Simulation summary

| Crystal | Symmetry | Theory | Bulk modulus K [GPa] |
|---|---|---|---|
| CrMoPt6 | P-6m2 | MACE-MPA-0 (machine-learned potential) | 240 |